First-principles data

alpha-aluminium fluoride (R-3c, no. 167), Mn_Al center | DFT (r2SCAN) (remark: this charge state isn't settled) | nearest-neighbour Mn–F distance, charge state 0: 1.87 Å | Δr(Mn) from the lattice site, q = 0: 0.00 Å | nearest-neighbour Mn–F distance, charge state -1: 2.04 Å | Δr(Mn) from the lattice site, q = -1: 0.00 Å